Simulation summary

1. Y2SnICl (P2/m): DFT-r2SCAN total magnetic moment per atom 0.00 Bohr magnetons per atom
2. Na5Li(O2)3 (P-62m): DFT-r2SCAN total magnetic moment per atom 0.00 Bohr magnetons per atom
3. KPO3 (P212121): DFT-r2SCAN total magnetic moment per atom 0.00 Bohr magnetons per atom
4. monoclinic Al2O5Sn (C2/c): DFT-r2SCAN total magnetic moment per atom 0.00 Bohr magnetons per atom
5. monoclinic Pb(OH)2·H2O (P2_1): r²SCAN+rVV10 total magnetic moment per atom 0.00 Bohr magnetons per atom
6. hexagonal CrN3Sr3 (P6_3/m): DFT-r2SCAN total magnetic moment per atom 0.00 Bohr magnetons per atom
7. tetragonal Au2BiInLa2 (I-42d): DFT-PBE total magnetic moment per atom 0.00 Bohr magnetons per atom
8. tetragonal Bi2BrO4Sc (P4/mmm): vdW-DF-cx total magnetic moment per atom 0.00 Bohr magnetons per atom
9. tetragonal Fe2KP2 (I4/mmm): DFT-PBE total magnetic moment per atom 0.00 Bohr magnetons per atom
10. Li2PdF5 (I4/m): DFT-r2SCAN total magnetic moment per atom 0.00 Bohr magnetons per atom
11. orthorhombic BeMnTi (Cmcm): r²SCAN+rVV10 total magnetic moment per atom 0.00 Bohr magnetons per atom
12. CaBe(OH)4 (I222): DFT-HSE06 total magnetic moment per atom 0.00 Bohr magnetons per atom
13. cubic BeOs2Ta (Fm-3m): DFT-r2SCAN total magnetic moment per atom 0.00 Bohr magnetons per atom
14. orthorhombic CoCs3FeO5 (Cmc2_1): r²SCAN+U total magnetic moment per atom 0.00 Bohr magnetons per atom
15. monoclinic O6RbSeTa (P2_1/m): DFT-r2SCAN total magnetic moment per atom 0.00 Bohr magnetons per atom
16. orthorhombic ClCoI (Pna2_1): DFT-r2SCAN total magnetic moment per atom 0.00 Bohr magnetons per atom
17. tetragonal NbO6Ra2Sc (P4mm): DFT-r2SCAN total magnetic moment per atom 0.00 Bohr magnetons per atom
18. GdCu2Si2 (I4/mmm): r²SCAN+rVV10 total magnetic moment per atom 0.00 Bohr magnetons per atom
19. tetragonal IScSe (P4/nmm): r²SCAN+rVV10 total magnetic moment per atom 0.00 Bohr magnetons per atom
20. hexagonal Ba2RhZn3 (P6_3/mmc): DFT-r2SCAN total magnetic moment per atom 0.00 Bohr magnetons per atom
21. tetragonal ClCo2Cs2Se2 (I4/mmm): r²SCAN+rVV10 (remark: the magnetic order is undecided) total magnetic moment per atom 0.71 Bohr magnetons per atom
22. tetragonal LiRhSn4 (I4/mcm): DFT-r2SCAN total magnetic moment per atom 0.00 Bohr magnetons per atom
23. triclinic Ag2AsIrO6 (P-1): DFT-r2SCAN total magnetic moment per atom 0.00 Bohr magnetons per atom
24. Ba2TaWO6 (Fm-3m): DFT-r2SCAN total magnetic moment per atom 0.00 Bohr magnetons per atom